Computed values

Task: estimate the revPBE result for B4 Co1 Fe3 (Imm2).
Answer: density of states within about 0.2 eV of the Fermi level 0.518 states/eV per atom, spin polarisation near the Fermi level -57.84 % and largest spin moment on one atom 1.713 μB

Q: What does DFT-PBEsol give for As2 Ca1 Mn2 (P-3m1) (+2% biaxial strain in the (0001) plane, other dimensions held) (remark: doubtful)?
A: The density of states within about 0.2 eV of the Fermi level is 0.209 states/eV per atom.

Q: What does DFT-PBEsol give for Al2 In1 N6 Sc3 (Amm2)?
A: The volume is 12.3 Å³/atom.

Task: estimate the DFT (LDA) result for Al1 Au1 Mn2 (P4/mmm) (on the lattice of Mn2AuZn).
Answer: density of states within about 0.4 eV of the Fermi level 0.707 states/eV per atom and largest spin moment on one atom 3.043 μB